First-principles data

| crystal | system | theory | remark | shortest bond length Zn-O [Å] | longest bond length Zn-O [Å] |
|---|---|---|---|---|---|
| hydroxylated (0001) surface of wurtzite ZnO with 5.6 bridging OH groups per nm² | surface Zn atom (bonded to 3 O; 1.4 Å below the adsorbate-free surface's top heavy atom) beside intact adsorbed SiH4, surface coverage 0.92 nm⁻² | r²SCAN+rVV10 | the slab has an unscreened polarization field; at best metastable, as a reacted form is lower; a bond of the surface opens | 1.92 | 1.94 |